First-principles data

Compound, Symmetry, Case, Theory, Remark, Heat of formation [eV atom⁻¹], lab value
AgCu₂Al₃, "P2/m, monoclinic", -, PET-OMAD-S (machine-learned potential), -, -0.12, -
FeMoSi2, P21, -, vdW-DF-C09, doubtful: it includes the strain energy of another functional's geometry, -0.38, -
Ge2MoCrTe6, R3, "sheet, 1 layer", PBE+D3(BJ), -, 0.04, -
RuIr₂NiSi₈, "Cmmm, orthorhombic", -, PBEsol, -, -0.48, -
Ga2AlBAs4, Pm, -, PBE, -, -0.19, -
rutile vanadium dioxide, -, -, LDA, -, -2.70, "formation enthalpy = -713 kJ/mol, or -2.46 eV/atom (tetragonal)"
TiVSi₄, "P2/c, monoclinic", -, MACE-MPA-0 (machine-learned potential), -, -0.51, -
Rh₂CdSn, "Fm3̄m, cubic", -, PBEsol, -, -0.37, -